clean Ru(0001) surface, reaction Hf(OtBu)4 → Hf(OtBu)3* + OtBu* (Hf(OtBu)4 = tetrakis(tert-butoxo)hafnium) at a full inhibitor layer of butylphosphonic acid (bound by BuPO3H2 → PC4H10O3* + ½ H2; 5.7 per nm²), A = 1.57 nm², P = 10 Pa by transition-state theory on optB88-vdW//r2SCAN+rVV10 (remark: not checked against measurements; a surface atom is drawn up, over an unknown barrier; from a constrained structure, not a true saddle; the reference layer relaxed to a lower form; with estimated vibrations) => log10 k_fwd (k_fwd in s⁻¹, adsorbed reactant) at 250 °C -54.5
MoO2(NH3)Br adsorbed on Mo/N-terminated β-Mo2N(001) by r2SCAN+rVV10//rev-vdW-DF2 (remark: the same calculation in rev-vdW-DF2 missed its lab check) => formation energy E_f with respect to solid molybdenum and gaseous HBr, NH3, H2O and H2 -5.27 eV
the gas-phase reaction HfCl4 + SiH3OSiOSiH3 → Hf(SiCl(OSiH3)2)Cl3, second reactant: a molecular model of a twofold Si, which is a silylene; surface modeled: silica by PW6B95-D3(BJ)//ωB97X-D3(BJ) (remark: not checked against measurements) => ΔH of reaction at 298 K -37.4 kJ/mol
SiF3N(CH3)2/CoSi2(111) (Si-terminated) by rev-vdW-DF2 (remark: this method missed its lab check on binding energies) => harmonic ΔG_ads at 200 °C, 10 Pa 0.80 eV, harmonic ΔG_ads at 300 °C, 10 Pa 1.06 eV, harmonic ΔG_ads at 400 °C, 10 Pa 1.32 eV
tungsten mononitride (space group Pm-3m), F_i diffusion, at the energy minimum F displaces one N atom and sits on its lattice site by r2SCAN+rVV10 on rescaled r2SCAN geometries (remark: not checked against measurements; the lowest interstitial has a host atom off its site, which may take a high barrier to reach; in the undisturbed crystal it would dissolve less, bind to vacancies much more strongly and perhaps move faster; a lower path may have been missed; reaching this path from the most stable site may cost more) => Em (3D diffusion, without ZPE) 4.69 eV, migration energy Em for three-dimensional diffusion including r2SCAN ZPE 4.72 eV
tetragonal P42/nmc ZrO2 with La and W substituting 6.25% and 3.12% of the cations, respectively, relaxed lattice parameters and positions (zero stress), one Zr29La2WO64 SQS, no configurational averaging by DFT (LDA) (remark: the same calculation in r2SCAN+rVV10 missed its lab check) => orientationally averaged static dielectric constant, clamped cell 38.8, ε_min^S (static, smallest principal value) 23.8, intermediate principal static dielectric constant (strain-clamped) 45.4, largest principal static εr at constant strain 47.1
hydroxylated (-111) surface of monoclinic ZrO2 with 4.5 bridging OH groups per nm², C atom (in C3H5O2; bonded to 3 H and C) of reacted EtCOOH (split into C3H5O2 (on Zr) and H (on O)), areal coverage of 0.75 per square nanometer by PBEsol ΔSCF on r2SCAN+rVV10 geometries (remark: its lab check passed, but had no case like this; other products may be lower) => C 1s core-electron binding energy (CEBE) from the adsorbate-free substrate's vacuum level on a scale anchored to one measured line 289.53 eV
F-covered Al(110) at a coverage of 1.1 F atoms/nm², starting from the clean surface, 0.90 nm² slab cell by RPBE//r2SCAN+rVV10 (remark: r2SCAN+rVV10 missed its lab check on level shifts) => surface work function 4.52 eV, work function change upon surface modification 0.49 eV
anatase-phase TiO2 in which 1 Er and 1 Ta replace Ti atoms in a cell of 8 formula units, stress-free P1 structure, lowest-energy arrangement identified, parent anatase axes, a ≤ b by r2SCAN+rVV10 (remark: this method missed its lab check; the cell is polar, so this may be a frozen ferroelectric's response) => soft-mode frequency along the a axis 136 1/cm, soft-mode frequency (E ∥ b) 95 1/cm, soft phonon frequency for polarization along c 272 1/cm, fraction of the a-axis ionic permittivity due to the soft mode 0.18, soft-mode fraction of the ionic dielectric tensor component ε_ion,bb 0.14, Δε_soft/ε_ion along c 0.20
gallium nitride, F_i-H_i, charge 0, Cs symmetry, atom: the defect's H, with 1 N as neighbours by DFT-r2SCAN => highest local vibrational mode (LVM) frequency with only this atom allowed to move 3449 1/cm, second-highest vibrational wavenumber from the single-atom partial Hessian (all other atoms frozen) 1005 1/cm, lowest principal Einstein frequency of the atom with the rest of the lattice held fixed 720 1/cm
a-InGaZnO4 at a low density of 5.24 g/cm³, Zn atom (bonded to 4 O; 2.16 Å from the defect) at an O vacancy holding one H (charge +1; as H on metal; the missing O was bonded to 2 In and 2 Zn; nearest metals In at 2.0 Å, Zn at 2.2 Å, In at 2.2 Å, Zn at 2.3 Å and Ga at 3.4 Å) by DFT-r2SCAN (remark: not checked against measurements; a learned potential made the glass; without the cell's charged background, about 0.2 eV higher per unit of positive charge; with the core hole its sign may differ) => Zn 1s binding energy shift in the initial-state approximation, relative to the Zn mean in the pristine film 0.44 eV, initial-state chemical shift of the Zn 1s XPS binding energy from the same atom's defect-free value 0.51 eV
reaction NbOBr2(g) + e⁻ → NbOBr⁻(g) + Br(g) by r2SCAN-D4//ωB97X-D3(BJ) (remark: not checked against measurements) => thermochemical threshold Eth(0 K) 2.56 eV
polar orthorhombic (Pca21) HfO2, (001) film at -3% biaxial strain, single domain, axis 1 the long one and 3 along the polarization as counted from fluorite by DFT-r2SCAN (remark: not checked against measurements) => second-order elastic constant C44 104 GPa, second-order elastic constant C55 114 GPa, second-order elastic constant C66 167 GPa
Si dopant on the Hf site at the 180° (010) domain wall in orthorhombic Pca2_1 HfO2, tetragonal order retained and polar layers in registry across the DW, defect charge 0, site (0, 0, 0) of the nonpolar reference cell, 1 defect/53 Å² of DW, DW propagation by intra-tetrahedral O displacement by HSE06 on r2SCAN+rVV10 geometries (remark: not checked against measurements) => barrier to domain-wall motion in the defect-free reference, same wall area 0.254 eV
gas-phase dissociative electron attachment e⁻ + MoO2MeCl → MoO2Cl⁻ + CH3 by CCSD(T)//ωB97X-D3(BJ) (remark: not checked against measurements; some of this molecule's thresholds have a large triples correction; a ground state's spin is unsure) => thermochemical threshold Eth(0 K) 0.57 eV
Hf0.5Zr0.5O2:Mg (Pca2₁, 3.12% cation-site substitution, 1.56% of O sites vacant for charge balance), (111)-oriented film at -1% epitaxial strain, biaxial, one Zr16Hf15MgO63 special quasirandom structure, uniform switching in which polar layers become spacers and vice versa by r2SCAN+rVV10 => V‡ per cation site 33.42 Å3, calculated band gap Eg (at the transition state) 4.35 eV
pair of neutral Rb and In atoms in vacuum, lowest electronic state identified by scalar-relativistic r2SCAN => ΔE from the lowest to the next-lowest electronic configuration found at R = 0.3 Å 0.82 eV, ΔE from the lowest to the next-lowest electronic configuration found at R = 0.35 Å 0.44 eV, ΔE from the lowest to the next-lowest electronic configuration found at R = 0.4 Å 0.32 eV, ΔE from the lowest to the next-lowest electronic configuration found at R = 0.45 Å 0.04 eV, ΔE from the lowest to the next-lowest electronic configuration found at R = 0.5 Å 0.20 eV, ΔE from the lowest to the next-lowest electronic configuration found at R = 0.6 Å 0.39 eV
an isolated pair of neutral Te and Cs atoms, lowest electronic state found, relative to the separate atoms by scalar-relativistic CCSD(T) (remark: not checked against measurements) => two-body interaction energy at 0.8 Å separation 811.9 eV, two-body interaction energy at 0.9 Å separation 522.5 eV, two-body interaction energy at 1 Å separation 341.4 eV, two-body interaction energy at 1.1 Å separation 230.0 eV, two-body interaction energy at 1.2 Å separation 158.9 eV, two-body interaction energy at 1.3 Å separation 111.9 eV
(21-32) twin interface in TaN (WC type) by RPBE (remark: not checked against measurements; the cut leaves faces that lie above the crystal's plain ones) => work of separation of the interface 3.15 J/m2
surface reaction AlH(ads) → Al(ads) + H(ads) on Rh(111) by harmonic transition-state theory on r2SCAN+rVV10//rev-vdW-DF2 (remark: the same calculation in rev-vdW-DF2 missed its lab check on barriers; an earlier saddle may be higher; the slab's lower magnetic state isn't used) => 200 °C forward rate constant, log10(k/s⁻¹) 12.4, 300 °C forward rate constant, log10(k/s⁻¹) 12.5, 400 °C forward rate constant, log10(k/s⁻¹) 12.6, log10(k_rev/s⁻¹) at 300 °C, per site at unit coverages 10.9
alpha-alumina, F_O-H_i, charge +1, spin 1/2, about C1 symmetry, nucleus: O with 4 Al at 1.84 to 1.99 Å and 1 H at 2.04 Å, 2.04 Å from the atom with the most spin by r2SCAN on HSE06 geometries (remark: this charge is never the stable one; in a test radical the isotropic part was over 25% off the all-electron value) => isotropic part of the ¹⁷O hyperfine tensor -44.2 MHz, anisotropic part b of the ¹⁷O hyperfine interaction (A∥ = a_iso + 2b) -9.81 MHz
1T-tantalum carbosulfide (space group P-3m1), crystal structure from r2SCAN by PBEsol + Boltzmann transport with a constant mean free path (remark: the same calculation in r2SCAN missed its lab check; without dispersion, so weakly bound layers or chains may lie too far apart; the mean Hall coefficient's sign depends on the scattering that is assumed; so anisotropic that a polycrystal's value can lie far from the mean; numerically unsure, as it hardly conducts in one direction) => Hall carrier concentration nH at 295 K (from the magnitude of the mean RH) 1.54 ×10²² cm⁻³
amorphous Ga-Zn mixed oxide with a molar Ga-to-Zn ratio of 1:1, O atom (bonded to 2 Ga and 1 Zn; 3.90 Å from the defect) at interstitial H (charge +1; as a hydroxyl; nearest metals Zn at 2.4 Å, Zn at 2.4 Å, Zn at 2.5 Å, Ga at 2.6 Å and Ga at 2.7 Å) by DFT-r2SCAN (remark: such values missed their lab check; a learned potential made the glass; includes a lasting rearrangement of the glass) => NQCC C_Q for ¹⁷O 5.57 MHz, asymmetry ηQ of the quadrupole coupling tensor 0.48
gaseous Zr(OMe)4(NH3), name: amminetetramethoxozirconium by B2GP-PLYP-D3(BJ)//ωB97X-D3(BJ) (remark: not checked against measurements) => vertical ionization potential 9.11 eV, ionization energy (adiabatic) 8.13 eV
β-gallium oxide, N_O, 4-fold Ga-coordinated O site, mean distance 2.01 Å, total magnetic moment 1 μB for q = 0 and 0 μB for q = -1, metastable configuration for q = 0 by HISS (remark: the host also self-traps holes; such values missed their lab check) => photoluminescence linewidth at 0 K for recombination of a valence-band hole with the defect in charge state -1 0.51 eV
gallium antimonide, O_i, each chemical potential set to the energy per atom of the pure element by DFT-HSE06 (remark: an unsure finite-size correction; a lower state may be missing; not checked against measurements) => defect formation energy at mid-gap -0.88 eV, favoured charge state with the Fermi energy at the middle of the band gap 0.00 e, formation energy in the 0 charge state with the Fermi level at the valence band maximum -0.88 eV
Ru_4 cluster on the clean wurtzite ZnO(10-10) surface, lowest total energy among the structures sampled, no cluster-surface reaction by HSE06+D3(BJ)//r2SCAN+rVV10 (remark: the same calculation in r2SCAN+rVV10 missed its lab check; the program warned about an electronic state) => mean adsorption energy per atom relative to free atoms (positive = exothermic) 3.35 eV
gas-phase reaction Al(N(CH3)2)2F → Al(N(CH3)2)2 + F by r2SCAN-D4//PBE0-D3(BJ) (remark: not checked against measurements) => molar reaction enthalpy at 298 K 648.2 kJ/mol
methylated amorphous SiO2 with 2.8 × 10¹⁴ Si-CH3/cm² and 1.4 × 10¹⁴ OH/cm² (SiOCH model), reaction C-H* + RuO4 → C-(RuO4·H)* at a full inhibitor layer of pivalic acid (bound by tBuCOOH + OH* → C5H9O2* + H2O; 0.7 per nm²), in-plane cell area 1.45 nm² by optB88-vdW//r2SCAN+rVV10 (remark: not checked against measurements; one patch of a glass that a learned potential made; the slab may have a lower form) => energy of the transition state with respect to the separated reactants 0.84 eV, ΔE‡ (from the adsorbed state) 1.55 eV, inhibitor-induced shift in transition-state energy (inhibited minus uninhibited surface, each at its best site) 0.16 eV, ΔE_rxn (separated reactants → adsorbed products) -0.76 eV
reaction Ti(N(CH3)2)3Cp(g) + 2 SiH3CH3(g) → TiSi2(s) + 7/5 CpH(g) + 3 CH3NCH2(g) + 29/5 H2(g) by ωB97M-V with measured sublimation enthalpies and rev-vdW-DF2's formation energy of the solid (remark: this method missed its lab check) => ΔH_rxn(298 K) 4.67 eV
CH2CNCH2* dissociation into CH2CN* and CH2* on Cu(111) by r2SCAN+rVV10//rev-vdW-DF2 (remark: the same calculation in rev-vdW-DF2 missed its lab check) => activation energy from the adsorbed reactant 1.44 eV
gaseous WCl3(NH2)⁺, doublet, cation of: amidotrichlorotungsten by ωB97X-D3(BJ) => Hirshfeld charge on W 0.71 e, minimum Hirshfeld charge on a single Cl atom 0.04 e, Hirshfeld charge of the most positive chlorine atom 0.05 e, net Hirshfeld charge on the amido (NH2) group 0.15 e, Hirshfeld spin population on the W atom 0.76, minimum stockholder (Hirshfeld) spin population at an individual Cl atom 0.05